First-principles data

* CsKMnBr$_4$ (cesium potassium manganese bromide) (P2$_1$/m, No. 11): HSE06 magnitude of the largest Mn magnetic moment within atomic spheres 4.39 μ_B
* Li$_2$AgLaBr$_6$ (lithium silver lanthanum bromide) (R3, No. 146): r2SCAN+rVV10 shifted to the HSE06 gap n$_{⊥c}$ (λ = 589 nm) 1.95, index of refraction along c at a wavelength of 589 nm 1.93
* RbMgHF$_2$ (P4/mmm, No. 123): r2SCAN shortest Mg–H distance 2.03 Å, shortest Mg–F distance 2.04 Å, shortest Rb–F distance 2.88 Å
* Zr$_3$SnO$_8$ (zirconium tin oxide) (P$\bar{4}$3m, No. 215): r2SCAN average net Bader charge per Zr atom 2.71 e, average net Bader charge per Sn atom 2.55 e, average net Bader charge per O atom -1.34 e
* Tl$_3$MnBr$_6$ (thallium manganese bromide) (P$\bar{1}$, No. 2): r2SCAN+U+rVV10 density of states effective mass for electrons 1.1 m0, conduction band effective density of states N$_c$ at room temperature 2.8e+19 per cm³, energy separation to the next conduction band of the same spin 0.02 eV, m$_h$ 2.4 m0, DOS effective mass m*$_{DOS}$ (holes) 3.3 m0, N$_v$ at room temperature 1.5e+20 per cm³
* ErGa$_2$ intermetallic (P6/mmm, No. 191): r2SCAN shortest Ga–Ga distance 2.40 Å, shortest Er–Ga distance 3.14 Å
* BaNiPdGe2 (I-4m2): r2SCAN unscreened plasma frequency 4.55 eV, rms band velocity at the Fermi level 5.56 ×10⁵ m/s, resistivity–mean free path product (ρλ) 13.8 ×10⁻¹⁶ Ω m², ħω_p,min 3.35 eV, max. plasma freq. 5.05 eV, resistivity × MFP along the best axis 10.8 ×10⁻¹⁶ Ω m²
* AgPtInO$_4$ (silver platinum indium oxide) (Imma, No. 74): r2SCAN with spin–orbit coupling VB spin splitting 0.00 meV, coefficient α of the SOC-induced valence-band spin splitting 0.00 eV Å, CB spin splitting 0.00 meV, conduction band spin splitting parameter α$_c$ 0.00 eV Å
* Rb$_2$Pd$_3$Se$_4$ (rubidium palladium selenide) (Fddd, No. 70): r2SCAN+rVV10 shortest Pd–Se distance 2.46 Å, shortest Rb–Se distance 3.56 Å
* C$_{10}$H$_3$Br$_2$Cl$_2$IN$_2$ (P1, No. 1): r2SCAN+rVV10 B$_0$ 11 GPa
* PbAt$_2$ (R$\bar{3}$m, No. 166): r2SCAN+rVV10 shifted to the HSE06 gap zero-frequency electronic refractive index 2.72, electronic part of the relative permittivity (ε$_{el}$) 7.39, index of refraction at 589 nm 3.08, long-wavelength Δn 0.013, birefringence Δn at 589 nm 0.053, direct absorption onset at α = 1 μm⁻¹ 2.48 eV
* Cd$_5$(BO$_3$)$_3$F (Cm, No. 8): r2SCAN density of states effective mass for electrons 0.39 m0, conduction band effective density of states N$_c$ at room temperature 6.1e+18 per cm³, gap to the next-higher conduction band 2.59 eV, m$_h$ 9.5 m0, DOS effective mass m*$_{DOS}$ (holes) 14 m0, N$_v$ at room temperature 1.4e+21 per cm³